Calculated properties

formula, symmetry, method, remark, energy of mixing from Bi4Se4TeS and Sc4Se4TeS in the C2/m structure [meV/atom]
ScBi3Se4TeS, Cm, DFT-HSE06, doubtful: it includes the strain energy of another functional's geometry, -1.859